First-principles data

- BaSn₂O₃ (space group C2/c), under an applied pressure of 2 GPa: HSE computed E_g 1.67 eV
- LaCdIn₂Al₄ (space group P4/mmm), +3% uniaxial deformation along [110]: r²SCAN electronic DOS in a window of about ±0.2 eV centered on the Fermi energy 0.344 states/eV per atom, energy difference ΔE with respect to the unstrained lattice 2.314 meV atom⁻¹, axial stress under uniaxial loading (tensile positive) 0.980 GPa